Calculated properties

HSE06-D3(BJ)//r²SCAN+rVV10 with a CCSD(T) cluster correction predicts that the etch step (*O)2Si(CH3)2 + HCl(g) → (*O)SiCl(CH3)2 + *OH (HCl breaking the Si-O back bond) on amorphous SiO2 with a surface Si-CH3 density of 4.1 nm⁻² (Si center, neighbors before reaction O (1.64 Å), O (1.65 Å), C (1.84 Å) and C (1.85 Å), scission of the 1.65 Å bond, 1.45 nm² cell) (remark: not checked against measurements; one patch of a glass that a learned potential made; one site of one small amorphous model) has an E_ads = E(surface + reactant) − E(surface) − E(reactant) of -0.29 eV.
r²SCAN+rVV10 gives the reaction NH3(g) → NH2* + H* (dissociative adsorption) at the two atoms of the upper terrace's last dimer (bare Si and bare Si) on stepped Si(001)-(2×1) with rebonded SB steps, H-terminated except at the reaction site (4.73 nm² simulation cell) (remark: not checked against measurements) an adsorption energy before reaction, E(adsorbed) − E(separated) of -1.24 eV and an energy change on going from the separated reactants to the product of -2.33 eV.